LAK gives Pb₃SnSe₄ (lead tin selenide) (C2/m, monoclinic) (at p = 2 GPa) a computed minimum direct band gap of 0.497 eV. MACE-MPA-0 (machine-learned potential) gives CaZrO₃ (calcium zirconium oxide) (I4/mcm, tetragonal) a wavenumber of the lowest-lying optical phonon at the Brillouin zone centre (negative if imaginary) of -169.6 cm-1. rev-vdW-DF2 predicts that AuInSb (gold indium antimonide) (I4mm, tetragonal) (remark: doubtful: it includes the strain energy of another functional's geometry) has a formation energy of 0.1 eV/atom. GGA-PBEsol gives Y₂Se₃ (yttrium selenide) (P3̄m1, trigonal) (shear strain of +2.25% between the [11̄00] and [0001] directions) a mean nearest-neighbor separation of 2.816 Å, a shortest bond length from Y to its first coordination sphere of 2.747 Å and a d_max from Y to its first coordination shell of 3.163 Å.